gaseous NI⁺, doublet, cation of: nitrogen monoiodide
functional: ωB97X-D3(BJ)
Hirshfeld charge on the N atom: 0.11 e
Hirshfeld charge on the I atom: 0.89 e
Hirshfeld spin population on the N atom: 1.15
Hirshfeld spin population on the I atom: -0.15

reaction Ir(MeCp)(chd)* → Ir(MeCp)* + chd* on Ir(111), chd: 1,3-cyclohexadiene
functional: optB88-vdW//rev-vdW-DF2
remark: the same calculation in rev-vdW-DF2 missed its lab check; the path may rise further; only an estimate, as no saddle converged
activation barrier from the adsorbed reactant: 1.42 eV
energy of the transition state relative to the gas-phase reactant: 0.15 eV